DFT results

r2SCAN run on Y2ScNi9 (R-3m, #166), at p = 6 GPa finished: total magnetic moment per atom = 0.14 μB/atom
HLE16 run on Sr2IrO4 (P4/mmm, #123) finished: total magnetic moment per atom = 0.00 μB/atom [observed: Sr2IrO4 (I41/acd): saturation moment per atom = 0.02 μB (weak ferromagnetic net moment from canted spins)]
PBEsol run on Mn3B4 (Immm, #71), under biaxial strain of -2.4% in the (100) plane finished: total magnetic moment per atom = 0.58 μB/atom
PBEsol run on MnPd4Pt (C2/m, #12), under biaxial strain of +1% in the (001) plane finished: total magnetic moment per atom = 0.00 μB/atom
mTASK run on FeGaI6 (Cm, #8), at p = 0.5 GPa finished: total magnetic moment per atom = 0.62 μB/atom
PBEsol+SOC run on CrFe5Al2 (I4/mmm) finished: total magnetic moment per atom = 0.51 μB/atom
WC run on Be5Fe (F-43m) finished: total magnetic moment per atom = 0.23 μB/atom
PBEsol run on MnFe7 (I4/mmm, #139), under +1.8% shear between [100] and [001] finished: total magnetic moment per atom = 1.95 μB/atom
B1WC run on La6IrO12 (R-3) finished: total magnetic moment per atom = 0.05 μB/atom
r2SCAN run on CoFe6Ni7 (P4/mmm, #123), at p = 1.5 GPa finished: total magnetic moment per atom = 1.71 μB/atom
HSE06 run on CuCdSn4O6 (Pm, #6) (remark: doubtful: a missing or small moment may come from starting with too little spin, or none) finished: total magnetic moment per atom = 0.00 μB/atom
HSE06 run on Fe5SbAs3 (Imm2, #44), under +4.5% shear between [001] and [100] finished: total magnetic moment per atom = 1.38 μB/atom
EV93 run on Sc4CoAg3 (P4/mmm, #123), [001] axis strained uniaxially by +1.2% finished: total magnetic moment per atom = 0.06 μB/atom
rVV10 run on URh2Pb2 (I4/mmm, #139) finished: total magnetic moment per atom = 0.00 μB/atom
r2SCAN run on Cs2IrCl4IBr (I4mm) finished: total magnetic moment per atom = 0.11 μB/atom
PBEsol run on Tl2RuCl2Br4 (C2/m, #12), under biaxial strain of -0.75% in the (010) plane finished: total magnetic moment per atom = 0.22 μB/atom
PBEsol run on GdZn5 (P6/mmm, #191) finished: total magnetic moment per atom = 1.18 μB/atom
HSE06+SOC run on NdSCl (P4/nmm) finished: total magnetic moment per atom = 0.98 μB/atom
PBEsol run on Fe4Co4N (I4/mmm, #139) finished: total magnetic moment per atom = 1.74 μB/atom
PBEsol run on Sr2FeWO6 (Fm-3m) finished: total magnetic moment per atom = 0.40 μB/atom
LDA+SOC run on NpPd2Ge2 (I4/mmm, #139) finished: total magnetic moment per atom = 0.65 μB/atom
PBEsol run on Sr2RuFeS6 (C2/m, #12) finished: total magnetic moment per atom = 0.40 μB/atom
PBEsol run on Ta3Fe2Cu (P4/mmm, #123) finished: total magnetic moment per atom = 0.29 μB/atom
HSE06 run on H2FeO2 (P-3m1, #164) finished: total magnetic moment per atom = 0.80 μB/atom
r²SCANh run on H6VO3F3 (R3m, #160), at p = 1.5 GPa finished: total magnetic moment per atom = 0.15 μB/atom
WC run on CrTi2SiC4 (P3m1, #156), lattice parameters set to WTi2SiC4 values finished: total magnetic moment per atom = 0.25 μB/atom
PBEsol+SOC run on CoPd4Zn (P4/mmm, #123) finished: total magnetic moment per atom = 0.45 μB/atom
r2SCAN run on VPtGa (Cmcm, #63), [010] axis strained uniaxially by -3% finished: total magnetic moment per atom = 0.00 μB/atom
HSE06 run on Sr3NiPtO6 (R-3c) finished: total magnetic moment per atom = 0.18 μB/atom
MS-B86bl run on Co10CuPd (Cm, #8) finished: total magnetic moment per atom = 1.47 μB/atom
vdW-DF run on V3S2Te4 (P3m1, #156), lattice parameters set to Nb3S2Te4 values finished: total magnetic moment per atom = 0.34 μB/atom
HISS run on Cr3Pt13 (Amm2, #38), lattice parameters set to Cr3Ir13 values finished: total magnetic moment per atom = 0.63 μB/atom